compound, space group, case, functional, remark, result
non-crystalline Ga₂O₃, -, "Ga atom (with a share of the trapped electrons; neighbours O at 1.87, 1.89 and 1.92 Å; nearest metal Ga at 2.46 Å; 1.53 Å from the defect) at an O vacancy (charge 0; the missing O was bonded to 3 Ga; nearest metals Ga at 1.4 Å, Ga at 1.5 Å, Ga at 2.8 Å, Ga at 3.2 Å and Ga at 3.3 Å)", HSE06 ΔSCF on r2SCAN geometries, not checked against measurements; a learned potential made the glass, Ga 2p XPS binding energy shift vs. the mean over Ga atoms in the defect-free film -0.57 eV
a-InGaO (In:Ga = 1:2), -, "Ga atom (neighbours O at 1.78, 1.82 and 1.88 Å; H at 1.67 Å; nearest metal Ga at 2.93 Å; 1.67 Å from the defect) at an O vacancy holding one H (charge +1; as H on metal; the missing O was bonded to 2 Ga; nearest metals Ga at 1.8 Å, Ga at 2.0 Å, Ga at 2.7 Å, In at 3.3 Å and In at 3.6 Å)", r2SCAN ΔSCF, "not checked against measurements; a learned potential made the glass; without the cell's charged background, about 0.2 eV higher per unit of positive charge", Ga 2p XPS binding energy shift vs. the mean over Ga atoms in the defect-free film 0.45 eV
amorphous oxide with a metal composition of In:Ga:Zn = 1:4:1, -, metal with a share of the trapped electrons at an O vacancy holding one H (charge -1; with two electrons trapped on metals), LAK ΔSCF on r2SCAN geometries, "not checked against measurements; a learned potential made the glass; without the cell's charged background, about 0.2 eV higher per unit of positive charge; some sites may ionize in a larger cell; some sites include a lasting rearrangement of the glass; most sites are probably less stable than at charge +1", "ΔE_B(Ga 2p) relative to the Ga average in the defect-free film (mean of 31 sites where the atom is Ga) -0.62 eV; lower end of the range of Ga 2p binding-energy shifts ΔE_b at 31 Ga sites (zero at the Ga mean of the film without defects) -1.30 eV; Ga 2p chemical shift with respect to the average Ga 2p binding energy in the defect-free film, highest of 31 sites where that atom is gallium 0.18 eV; ΔE_B(Ga 2p) relative to the Ga average in the defect-free film (mean of the 23 sites coordinated to 3 O) -0.62 eV; ΔE_B(Ga 2p) relative to the Ga average in the defect-free film (mean of the 4 sites coordinated to 4 O) -0.54 eV; ΔE_B(In 3d) relative to the In average in the defect-free film (mean of 11 sites where the atom is In) -0.58 eV"
amorphous In-Ga-Zn oxide (In:Ga:Zn = 2:3:1), -, "Ga atom (neighbours O at 1.84, 1.90 and 1.91 Å; H at 1.53 Å; nearest metal Ga at 2.87 Å; 1.53 Å from the defect) at an O vacancy with one H 3.9 Å away (charge -1; as H on metal; the missing O was bonded to 1 In, 2 Ga and 1 Zn; the metals nearest to the vacant site are Zn at 1.5 Å, Ga at 1.8 Å, Ga at 2.1 Å, Zn at 2.6 Å and In at 3.6 Å)", LAK ΔSCF on r2SCAN geometries, "not checked against measurements; a learned potential made the glass; metals trap two of the electrons, and in HSE06 such forms are almost never as stable as charge +1; without the cell's charged background, about 0.2 eV higher per unit of positive charge", Ga 2p XPS binding energy shift vs. the mean over Ga atoms in the defect-free film -0.01 eV
a-GaZnO (Ga:Zn = 5:1), -, "Ga atom (with a share of the trapped electrons; neighbours O at 1.90, 1.91, 2.13 and 2.14 Å; nearest metal Ga at 2.38 Å; 4.44 Å from the defect) at interstitial H (charge -1; as a hydroxyl; nearest metals Ga at 2.3 Å, Ga at 2.4 Å, Ga at 2.6 Å, Ga at 2.7 Å and Zn at 3.1 Å)", LAK ΔSCF on r2SCAN geometries, "not checked against measurements; a learned potential made the glass; metals trap two of the electrons; without the cell's charged background, about 0.2 eV higher per unit of positive charge", Ga 2p XPS binding energy shift vs. the mean over Ga atoms in the defect-free film -0.40 eV
wurtzite GaN, "P6₃mc, #186", "complex of a P substitutional on N and a vacant Ga site, charge -3, atom: Ga with 3 N at 1.97 to 1.98 Å and 1 P at 2.23 Å, 2.2 Å from the defect", HSE06 ΔSCF on r2SCAN geometries, "such values missed their lab check, which had only other elements", Ga 2p core-level shift (CLS) referenced to the ideal bulk crystal -1.49 eV
a-InGaZnO₄ cooled at a rate of 3 × 10¹² K/s, -, "Ga atom (with a share of the trapped electrons; neighbours O at 1.84, 1.96 and 1.97 Å; nearest metal Zn at 2.44 Å; 1.64 Å from the defect) at an O vacancy holding one H (charge -1; as H on metal; the missing O was bonded to 2 Ga and 2 Zn; nearest metals Ga at 1.6 Å, Zn at 1.7 Å, Zn at 2.0 Å, Ga at 2.5 Å and Zn at 3.4 Å)", HSE06 ΔSCF on r2SCAN geometries, "not checked against measurements; a learned potential made the glass; it may ionize in a larger cell; metals trap two of the electrons, and in HSE06 such forms are almost never as stable as charge +1; without the cell's charged background, about 0.2 eV higher per unit of positive charge", Ga 2p XPS binding energy shift vs. the mean over Ga atoms in the defect-free film -0.79 eV
a-HfO₂-coated a-InGa₃Zn₂O₈, -, Ga atom (bonded to 3 O at 1.83 to 1.84 Å and 1 N at 1.87 Å; bonded to the added N; 6.8 Å into the amorphous InGa3Zn2O8 from the interface) at N on O's site with added H (charge 0; 4.9 Å into the amorphous InGa3Zn2O8 from the interface) in a stack, r2SCAN ΔSCF on HSE06 geometries, atoms' shifts narrowly missed their lab check; one small model of the interface; includes a wider rearrangement of the stack, Ga 2p binding energy shift relative to the average inside the defect-free amorphous InGa₃Zn₂O₈ -0.67 eV
a-InGaO (In:Ga = 1:1), -, "Ga atom (neighbours O at 1.81, 1.83, 1.84 and 1.89 Å; nearest metal In at 2.97 Å; 2.3 Å from the defect) at an O vacancy (charge +2; the missing O was bonded to 1 In and 2 Ga; nearest metals Ga at 2.2 Å, Ga at 2.3 Å, In at 2.5 Å, Ga at 2.8 Å and Ga at 3.6 Å)", r2SCAN ΔSCF, "not checked against measurements; a learned potential made the glass; without the cell's charged background, about 0.2 eV higher per unit of positive charge", Ga 2p XPS binding energy shift vs. the mean over Ga atoms in the defect-free film 0.76 eV
amorphous Ga-Zn oxide (Ga:Zn = 1:2), -, "Ga atom (neighbours O at 1.84, 1.87 and 1.92 Å; H at 1.54 Å; nearest metal Ga at 3.06 Å; 1.54 Å from the defect) at an O vacancy holding two H (charge 0; as two H on metals; the missing O was bonded to 1 Ga and 3 Zn; nearest metals Zn at 2.0 Å, Ga at 2.2 Å, Zn at 2.3 Å, Zn at 2.3 Å and Ga at 3.3 Å)", HSE06 ΔSCF on r2SCAN geometries, not checked against measurements; a learned potential made the glass, Ga 2p XPS binding energy shift vs. the mean over Ga atoms in the defect-free film -0.09 eV
amorphous In-Ga oxide (In:Ga = 2:1), -, "Ga atom (with a share of the trapped electrons; neighbours O at 1.85, 1.85 and 1.88 Å; nearest metal In at 2.64 Å; 2.77 Å from the defect) at interstitial H (charge -1; as a hydroxyl; nearest metals In at 2.5 Å, In at 2.7 Å, In at 2.7 Å, In at 2.7 Å and In at 2.8 Å)", HSE06 ΔSCF on r2SCAN geometries, "not checked against measurements; a learned potential made the glass; metals trap two of the electrons, and in HSE06 such forms are almost never as stable as charge +1; includes a lasting rearrangement of the glass; without the cell's charged background, about 0.2 eV higher per unit of positive charge", Ga 2p XPS binding energy shift vs. the mean over Ga atoms in the defect-free film -0.22 eV
Si₃N₄ on polar GaN surfaces, -, Ga atom (bonded to 3 N at 1.92 to 1.93 Å; 2.0 Å from the defect's centre; 5.9 Å into the GaN from the interface at the Ga face (0001) of GaN) at an N vacancy (charge +1; 6.0 Å into the GaN from the interface at the N face (000-1) of GaN) in a stack, HSE06 ΔSCF, atoms' shifts narrowly missed their lab check; one small model of the interface, Ga 2p core-level shift relative to the mean binding energy inside defect-free GaN 0.70 eV